First-principles data

r2SCAN predicts that tetragonal YCo₂NiB in P4/mmm has a formation energy per atom of -0.26 eV per atom.
PBEsol gives rhombohedral Sc₂Bi₃Sb₃S₁₂ in R3 a formation energy per atom of -0.70 eV per atom.
MACE-MPA-0 (machine-learned potential) predicts that cubic ScAgZn₂ in F4̄3m has a formation energy per atom of -0.26 eV per atom.
HSE06 predicts that orthorhombic ZrTiGe₂O₈ in Immm (remark: doubtful: it includes the strain energy of another functional's geometry) has a formation energy per atom of -2.52 eV per atom.